First-principles data

Calculations on C3H3BrO2 (space group Cmc21) (at 2 GPa) with OFR2 yield a mean electron effective mass of 3.37 electron masses.

Calculations on C6H4ClNO2 (space group P-1) (at 3 GPa) with HISS yield a mean electron effective mass of 1.08 electron masses.

Calculations on C6H9TlF3NO (space group P21/c) with r2SCAN+D3(BJ) (remark: doubtful) yield a mean electron effective mass of 7.81 electron masses.

Calculations on orthorhombic Br3F (space group #36) with v2-sregTM (remark: doubtful) yield a mean electron effective mass of 1.00 electron masses.

With HSE, we obtain for hexagonal KScS2 (space group #194) a mean electron effective mass of 0.67 electron masses.

With r2SCAN+rVV10, we obtain for orthorhombic TlCrO2Cl2 (space group #25) (ferromagnetic configuration) a mean electron effective mass of 0.51 electron masses.

Calculations on LiMg2AlSe4 (space group I-4) with r²SCAN yield a mean electron effective mass of 0.23 electron masses.

With r²SCAN, we obtain for Ba5Sb2OSe (space group P4/mmm) a mean electron effective mass of 0.27 electron masses.

With mTASK, we obtain for orthorhombic Mg3MnO4 (space group #65) a mean electron effective mass of 0.38 electron masses.

Calculations on orthorhombic CSe2 (carbon diselenide) (space group #62) with HSE06+D3(BJ) yield a mean electron effective mass of 1.19 electron masses.

With GGA-PBEsol, we obtain for triclinic Zn3HgCd6S2Te8 (space group #1) a mean electron effective mass of 0.06 electron masses.

Calculations on C10H6F6N2O2 (space group P-1) with r2SCAN+D3(BJ) (remark: doubtful) yield a mean electron effective mass of 2.29 electron masses.

Calculations on tetragonal MgGa2SiN4 (space group #121) with TASK yield a mean electron effective mass of 0.29 electron masses.

Calculations on rhombohedral NaCl (sodium chloride) (space group #160) (at the lattice parameters of AgCl) with HSE yield a mean electron effective mass of 0.46 electron masses.

With BLYP, we obtain for orthorhombic MgZn3STe3 (space group #38) (uniaxial ε_[100] = +2%, ε⊥ = 0) (remark: doubtful: the differences between the cells may be largely numerical noise or rounding) a mean electron effective mass of 0.10 electron masses.

With HSE06+D3, we obtain for triclinic C4H4Cl2 (space group #2) (under 3 GPa) a mean electron effective mass of 0.88 electron masses.

With r²SCAN, we obtain for rhombohedral Cs2Rb2KCuP2 (space group #166) a mean electron effective mass of 0.26 electron masses.

Calculations on monoclinic CaGa4O7 (space group #15) (uniaxially strained by +1% along [010]) with GGA-PBEsol yield a mean electron effective mass of 0.35 electron masses.

With r2SCAN+rVV10, we obtain for monoclinic GeClBr (space group #12) (under 2 GPa) a mean electron effective mass of 0.43 electron masses.

Calculations on β-quartz silica with r²SCAN yield a mean electron effective mass of 0.52 electron masses. In the lab, SiO2 (amorphous) shows an electron mass of 0.5 m_e (film, tunnelling effective mass, thermally grown thin oxide, Fowler-Nordheim tunnelling).

Calculations on rhombohedral Rb2InBiBr6 (space group #146) with DFT-LDA yield a mean electron effective mass of 0.43 electron masses.

Calculations on monoclinic Tl2S5 (thallium pentasulfide) (space group #12) (at the lattice parameters of Tl2Se5) with GGA-PBEsol (remark: doubtful) yield a mean electron effective mass of 0.36 electron masses.

With r²SCAN, we obtain for CdAl2O4 (space group Imma) a mean electron effective mass of 0.32 electron masses.

Calculations on C16H24B2P2 (space group P-1) with rVV10 yield a mean electron effective mass of 2.24 electron masses.

With GGA-PBEsol, we obtain for monoclinic Sr6TeS4Se (space group #12) (under 2 GPa) (remark: doubtful) a mean electron effective mass of 0.38 electron masses.

With OFR2, we obtain for orthorhombic Ga3Al2P4Sb (space group #44) ((001) plane strained biaxially by +3%) a mean electron effective mass of 0.18 electron masses.

With GGA-PBEsol, we obtain for rhombohedral Al4Ti3O12 (space group #148) (remark: doubtful) a mean electron effective mass of 2.00 electron masses.

Calculations on hexagonal MgSnSeTe (space group #186) with r2SCAN+rVV10 (remark: doubtful) yield a mean electron effective mass of 0.43 electron masses.

With PBEsol+D3, we obtain for Cu2O (space group Pn-3m) (+6.75% shear strain between [110] and [001]) a mean electron effective mass of 0.95 electron masses. Experimentally, unstrained Cu2O (cuprite, Pn-3m) has an electron mass of 0.99 m_e (polaron mass, before polaron correction).

Calculations on C4H12Si (space group Pnma) (at 6 GPa) with non-SCC DFTB+LJ (tight binding) yield a mean electron effective mass of 5.32 electron masses.

With WC, we obtain for cubic Ca6HfS8 (space group #225) (uniaxially strained by -3% along [111]) a mean electron effective mass of 0.51 electron masses.

Calculations on monoclinic LaCu2BiO2Te2 (space group #8) with r²SCAN yield a mean electron effective mass of 0.26 electron masses.